compound & case & theory & remark & result \\
\hline
gaseous Mo(iPrCp)2H2 & name: dihydridobis(isopropylcyclopentadienyl)molybdenum & PBE0-D3(BJ)//ωB97X-D3(BJ) & not checked against measurements & vertical ionization potential 6.01 eV; IE_ad 5.85 eV \\
gaseous RhI(CO)2 & name: dicarbonyliodorhodium & r2SCAN-D4//ωB97X-D3(BJ) & not checked against measurements & vertical ionization potential 8.81 eV; IE_ad 8.76 eV; EA_adiab 2.49 eV \\
gaseous MoSCl2 & name: dichlorosulfidomolybdenum & r2SCAN-D4//ωB97X-D3(BJ) & not checked against measurements & vertical ionization potential 8.76 eV; IE_ad 8.56 eV; EA (vertical) 2.07 eV; EA_adiab 2.38 eV; anion vertical electron detachment energy (VEDE) 2.51 eV \\
gaseous TaH2Cl2 & name: dichlorodihydridotantalum & ωB97M-V//ωB97X-D3(BJ) & not checked against measurements & vertical ionization potential 8.03 eV; IE_ad 7.78 eV; EA (vertical) 1.11 eV; EA_adiab 1.43 eV; anion vertical electron detachment energy (VEDE) 1.85 eV \\
gaseous Fe(CO)2 & name: dicarbonyliron & ωB97M-V//ωB97X-D3(BJ) & not checked against measurements & vertical ionization potential 6.58 eV \\
gaseous Ru(C4H6)(CO) & name: (butadiene)(carbonyl)ruthenium & CCSD(T)//ωB97X-D3(BJ) & not checked against measurements & vertical ionization potential 7.68 eV; IE_ad 7.14 eV; EA (vertical) 0.61 eV; EA_adiab 0.95 eV; anion vertical electron detachment energy (VEDE) 1.16 eV \\
gaseous Ga(SiH3)3 & name: tris(silyl)gallium & B2GP-PLYP-D3(BJ)//ωB97X-D3(BJ) & not checked against measurements & vertical ionization potential 8.99 eV; IE_ad 8.14 eV; EA (vertical) 1.08 eV; EA_adiab 1.36 eV; anion vertical electron detachment energy (VEDE) 1.90 eV \\
gaseous W(O)Me2 & name: dimethyloxotungsten & B2GP-PLYP-D3(BJ)//ωB97X-D3(BJ) & not checked against measurements; a ground state's spin is unsure & vertical ionization potential 8.25 eV; IE_ad 7.18 eV; EA (vertical) 1.08 eV; EA_adiab 1.15 eV \\
gaseous Ru(CO)3 & name: tricarbonylruthenium & B2GP-PLYP-D3(BJ)//ωB97X-D3(BJ) & not checked against measurements & vertical ionization potential 8.40 eV; IE_ad 7.80 eV; EA (vertical) 1.67 eV; EA_adiab 1.99 eV; anion vertical electron detachment energy (VEDE) 2.34 eV \\
gaseous GaH2(OiPr) & name: dihydrido(isopropoxo)gallium & CCSD(T)//ωB97X-D3(BJ) & not checked against measurements & vertical ionization potential 10.03 eV; IE_ad 9.29 eV; EA_adiab 0.25 eV; anion vertical electron detachment energy (VEDE) 1.12 eV \\
gaseous TiF3 & name: titanium trifluoride & PBE0-D3(BJ)//ωB97X-D3(BJ) & - & vertical ionization potential 9.79 eV \\
gaseous SiCl2(NEt2) & name: dichloro(diethylamido)silicon & PBE0-D3(BJ)//ωB97X-D3(BJ) & not checked against measurements & vertical ionization potential 7.62 eV; IE_ad 6.58 eV; EA (vertical) 1.02 eV; EA_adiab 2.14 eV; anion vertical electron detachment energy (VEDE) 3.11 eV \\